Computed values

With r2SCAN, we obtain for the (211) Ga2Nb3 surface (P4/mbm, no. 127) (outermost layer Nb, subsurface Nb and 2 Ga) a work function of 4.26 eV. Calculations on a complex of a B atom occupying a Si lattice site and a F atom occupying an O lattice site in N2OSi2 (Cmc2_1, no. 36) with PBE0 (remark: B_Si–F_O(-2) is lower with its parts further apart; the host may rearrange around B_Si–F_O(-2)) yield a binding energy (positive if they attract) (B_Si(-1) + F_O(-1) → B_Si–F_O(-2)) of -1.47 eV. Calculations on the (10-11) BFe2O12P3 surface (P6_3/m, no. 176) (outermost layer O (out of FePO2), subsurface O, FePO (out of FePO2) and O, from the bulk band edges) with r²SCAN+U yield an electron affinity of 4.88 eV. Calculations on a neutral missing Fe atom in Fe3Pd8 (C2/m, no. 12) (lattice site 2a (0 0 0), μ_Fe at the Fe-rich limit) with r2SCAN yield a defect formation energy of 1.86 eV. With r2SCAN, we obtain for the (010) PdY2 surface (Pnma, no. 62) (outermost layer PdY2, subsurface PdY2) a work function of 3.15 eV. Calculations on a Li atom occupying a Zn lattice site in CsHoTe3Zn (Cmcm, no. 63) with HSE06 (remark: 4f levels left out) yield a transition level above valence band (0/-1) of 0.04 eV and a transition level below conduction band (0/-1) of 2.03 eV. With r²SCAN with HSE06 band edges, we obtain for a F atom occupying an O lattice site in chromatite (CaCrO4) (growth conditions giving the lowest defect formation energy) a formation energy with Fermi level at valence band top (charge +1) of -0.98 eV and a formation energy with Fermi level at valence band top (charge 0) of 1.34 eV. Calculations on the (111) surface of NiS6F2 (C2/m) (ending in F (out of SF) over Ni, F (out of SF) and S, from the bulk band edges) with r²SCAN+rVV10 yield an ionization potential of 6.10 eV. With HSE06, we obtain for a complex of a Be atom occupying a B lattice site and a C atom occupying a N lattice site in hexagonal BN (remark: another spin is within 0.1 eV) a net spin moment (charge 0) of 2 μB. With r²SCAN+rVV10, we obtain for Bi2ClS4Y (C2/m, no. 12) an exfoliation energy without relaxing the layer of 44.9 meV/Å², a layer spacing in the crystal of 4.05 Å and a shortest contact between layers of 3.12 Å. With r²SCAN with HSE06 band edges, we obtain for a S antisite on the Zn site in P2S8Zn3 (P-4n2, no. 118) (Wyckoff site 4h, x = 0, y = 0.5, z = 0.02, growth conditions giving the lowest defect formation energy) (remark: further charges may be stable) a formation energy with Fermi level at valence band top (charge 0) of 1.29 eV, a formation energy with Fermi level at valence band top (charge -1) of 2.81 eV and a formation energy with Fermi level at valence band top (charge -2) of 4.74 eV. With r²SCAN with HSE06 band edges, we obtain for a Se antisite on the Cd site in Be2CdSe3 (Fdd2, no. 43) (remark: further charges may be stable) a transition level above valence band (+2/+1) of 0.27 eV, a transition level below conduction band (+2/+1) of 3.07 eV, a transition level above valence band (+1/0) of 0.73 eV, a transition level below conduction band (+1/0) of 2.61 eV, a transition level above valence band (0/-2) of 1.81 eV and a transition level below conduction band (0/-2) of 1.53 eV. With r2SCAN, we obtain for the (100) antiperovskite CInLa3 surface (outermost layer LaIn, subsurface La2C) a work function of 2.88 eV. With r²SCAN with HSE06 band edges, we obtain for a H interstitial defect in CdCu2GeS2Se2 (C2, no. 5) (growth conditions giving the lowest defect formation energy) a formation energy with Fermi level at valence band top (charge +1) of 0.92 eV and a formation energy with Fermi level at valence band top (charge -1) of 3.08 eV. In the lab, SZn (phase not stated) shows a defect level above the valence band of 1.3 eV (for Cu, acceptor, approximate) and a defect level above the valence band of 1250 meV, or 1.25 eV (for Cu, acceptor). With r²SCAN with HSE06 band edges, we obtain for a Cu atom occupying a Zn lattice site in 15R-SZn (Wyckoff position 3a (0, 0, 0)) (remark: further charges may be stable) a transition level above valence band (0/-1) of 1.20 eV and a transition level below conduction band (0/-1) of 2.22 eV. Calculations on a N atom occupying a S lattice site in AgCuIn2S4 (I-42m, no. 121) with r²SCAN with HSE06 band edges (remark: further charges may be stable) yield a unpaired electrons (charge 0) of 1 and a unpaired electrons (charge -1) of 0.00. With r²SCAN+rVV10 with HSE06 band edges, we obtain for a missing In atom in AsCdInS (R3m, no. 160) (remark: further charges may be stable) a transition level above valence band (+1/-2) of 0.76 eV and a transition level below conduction band (+1/-2) of 0.15 eV. With r2SCAN, we obtain for the (101) B2GeTa5 surface (I4/mcm, no. 140) (outermost layer a half layer of Ta, subsurface Ta and B) a tensile surface stress averaged over directions of 3.0 N/m. Calculations on a neutral Sc vacancy in Sc2SeS2 (Immm) (Sc-rich) with r2SCAN yield a defect formation energy of 8.37 eV. With r2SCAN, we obtain for the (010) AlBCaO4 surface (Ccc2, no. 37) (outermost layer O, subsurface Ca) a surface energy of 0.44 J/m². Calculations on a P atom occupying a S lattice site in Hf2S6Te (C2/m, no. 12) (4i site at (0.49, 0, 0.74), under the growth conditions most favorable for the defect) with r²SCAN+rVV10 with HSE06 band edges (remark: further charges may be stable) yield a formation energy with Fermi level in mid gap of 1.66 eV. With r²SCAN with HSE06 band edges, we obtain for Cr on Mg's site in MgAl2O4 (Cmcm) a transition level above valence band (0/-1) of 6.63 eV and a transition level below conduction band (0/-1) of 0.48 eV. With r²SCAN+rVV10 with HSE06 band edges, we obtain for a Mg antisite on the Sn site in Cu2MgSnTe4 (I-42m, no. 121) (remark: further charges may be stable) a transition level above valence band (0/-1) of 0.06 eV, a transition level below conduction band (0/-1) of 0.87 eV, a transition level above valence band (-1/-2) of 0.34 eV and a transition level below conduction band (-1/-2) of 0.59 eV. With r²SCAN+rVV10, we obtain for a small electron polaron in In2Li2Se6Si (Cc, no. 9) (remark: no self-trapped carrier was found) a trapping energy of 0.00 eV.